According to r2SCAN, Pd5Ag4Zn (space group P4/mmm) has a density of states N(E) averaged over approximately E<sub>F</sub> ± 0.2 eV of 0.335 states/eV per atom. At the optB86b-vdW level, YGe(100) (space group Pnma) (7.9 Å film) shows a density of states N(E) averaged over approximately E<sub>F</sub> ± 0.2 eV of 0.777 states/eV per atom. According to r2SCAN, CoFe(110) (space group Pm-3m) (7.9 Å film) has a density of states N(E) averaged over approximately E<sub>F</sub> ± 0.2 eV of 0.445 states/eV per atom, a spin polarisation of the electronic states near the Fermi level of -38.82 %, a largest single-site spin moment (m<sub>max</sub>) of 3.148 μ_B and an element-resolved orbital moment for the most magnetic element of 0.055 μ_B. According to r²SCAN-L, Ca<sub>3</sub>Sn (space group P6<sub>3</sub>/mmc) has a density of states N(E) averaged over approximately E<sub>F</sub> ± 0.2 eV of 0.328 states/eV per atom. According to r²SCAN+SOC, MgLaRhSi<sub>2</sub>(100) (space group I-4m2) (6.2 Å film) has a density of states N(E) averaged over approximately E<sub>F</sub> ± 0.2 eV of 0.574 states/eV per atom. According to TM, MoSi2-type Ti<sub>2</sub>Pd (space group I4/mmm) has a density of states N(E) averaged over approximately E<sub>F</sub> ± 0.2 eV of 0.635 states/eV per atom and a ⟨v<sub>F</sub>⟩ of 4.176 10⁵ m/s. According to EV93, PdZnIn<sub>4</sub>(101) (space group P4/mmm) (7.4 Å film) has a density of states N(E) averaged over approximately E<sub>F</sub> ± 0.2 eV of 0.488 states/eV per atom. At the PBEsol+SOC level, the (100) surface of MgCe2Ni2 (space group P4/mbm) (3.7 Å film) shows a density of states N(E) averaged over approximately E<sub>F</sub> ± 0.2 eV of 3.296 states/eV per atom, a largest single-site spin moment (m<sub>max</sub>) of 0.863 μ_B and a max. abs. orbital moment on a single atom of 0.754 μ_B. At the LDA level, Au<sub>4</sub>Ag<sub>3</sub>In<sub>2</sub>(100) (space group C2/m) (8.8 Å film) (remark: doubtful) shows a density of states N(E) averaged over approximately E<sub>F</sub> ± 0.2 eV of 0.320 states/eV per atom. According to HISS, BaNi<sub>2</sub>Si(11-20) (space group R-3m) (12.0 Å film) has a density of states N(E) averaged over approximately E<sub>F</sub> ± 0.2 eV of 0.450 states/eV per atom. At the MS-B86bl level, Fe<sub>2</sub>Pt<sub>2</sub>Ni<sub>5</sub> (space group C2/m) shows a density of states N(E) averaged over approximately E<sub>F</sub> ± 0.2 eV of 0.803 states/eV per atom, a spin polarisation of the electronic states near the Fermi level of -58.15 % and a largest single-site spin moment (m<sub>max</sub>) of 3.005 μ_B. According to rMS-RPBEl, HfTa<sub>2</sub>Al<sub>2</sub>(101) (space group P4/mbm) (10.8 Å film) has a density of states N(E) averaged over approximately E<sub>F</sub> ± 0.2 eV of 0.697 states/eV per atom.